Computed values

| crystal | space group | system | theory | result |
|---|---|---|---|---|
| tetragonal In2PdF5 | P4/mmm | -1% biaxial strain in the (001) plane | DFT-r2SCAN | RI at 193 nm 1.019; extinction coefficient at 193 nm 1.286 |
| C54 TiGe2 | Fddd | +1% biaxial strain in the (010) plane, other dimensions held | PET-OMAD-S (machine-learned potential) | E_strained − E_unstrained 3.215 meV per atom; average of the two in-plane principal stresses (tension taken as positive) 3.236 GPa |